crystal & space group & case & method & remark & result \\
\hline
Zr2Pd3NiAl2 & P3m1 & (11-20) surface, 4.2 Å film & MACE-MPA-0 (machine-learned potential) & - & surface energy 1.65 J/m² \\
trigonal Ti$_3$S$_4$Se$_2$ & P3m1, #156 & neutral S monovacancy (site 4 of 4), 36-atom cell & rVV10 & - & density of states within about 0.4 eV of the Fermi level 0.506 states/eV per atom \\
La4Zn3Si5 & P-6m2 & Ag substituting for Zn (site 1 of 2), 1 in 9 & r²SCAN & doubtful & substitution energy 0.45 eV \\
cubic Rb$_2$OsF$_6$ & Fm$\bar{3}$m, #225 & - & r²SCAN-L & - & magnetic moment 0.22 μB per atom \\
In2GaPSb2 & P3m1 & neutral P-on-In antisite (next to 3 P and 1 Sb), 24-atom cell, from the pure elements & r²SCAN & - & formation energy 2.62 eV \\
rhombohedral TiMoC & R3m, #160 & Ta on the Mo site (site 2 of 2), 1 in 8 & AM05 & doubtful: it includes the strain energy of another functional's geometry & substitution energy -0.27 eV \\
hexagonal Ba$_3$In$_3$Ga$_2$ & P6$_3$/mmc, #194 & neutral N interstitial defect, 32-atom cell & optPBE-vdW & - & density of states within about 0.4 eV of the Fermi level 0.515 states/eV per atom \\
triclinic Sn$_4$Si$_4$C$_3$Ge$_5$ & P1, #1 & - & GGA-PBEsol & - & lattice constant a 3.775 Å; lattice constant b 8.567 Å; lattice constant c 10.12 Å \\